Calculated properties

- rhombohedral HfZr$_{2}$S$_{6}$ [R$\bar{3}$]: rVV10 (remark: without LO-TO splitting) maximum zone-center phonon frequency (no LO-TO splitting) 315 cm-1
- InGa2P2As [I-4m2], +2.4% biaxial strain in the (001) plane: BEEF-vdW E$_{strained}$ − E$_{unstrained}$ 8.141 meV atom⁻¹, mean in-plane stress (negative in compression) 2.269 GPa
- trigonal CaScAu$_{2}$Pb$_{2}$ [P$\bar{3}$m1]: r2SCAN (remark: without LO-TO splitting) maximum zone-center phonon frequency (no LO-TO splitting) 183 cm-1
- Mg2CdZnS4 [R3m]: PET-MAD-S 1.6 (machine-learned potential) ΔE$_{f}$ -1.21 eV atom⁻¹
- AlP [P42/mnm], +1.5% biaxial strain in the (100) plane: r2SCAN cell length c 3.957 angstrom, crystal density 2.209 g/cc, average nearest-neighbour interatomic distance 2.374 angstrom, shortest Al nearest-neighbour distance 2.374 angstrom, distance from Al to its farthest first-shell neighbor 2.403 angstrom, strain perpendicular to the (100) plane -1.650 %; vs measured: unstrained AlP (sphalerite, F-43m): density = 2.36 g/cm³ (X-ray density)
- rhombohedral Sc$_{2}$SbSe [R$\bar{3}$m]: PBEsol bulk elastic modulus 79 GPa
- trigonal CrTi$_{2}$SiC$_{4}$ [P3m1]: r2SCAN+rVV10 magnetic moment 0.25 μB per atom
- tetragonal HfZr$_{2}$Ni$_{3}$ [P4/mmm]: MS0 mean atomic volume 15.9 Å^3/atom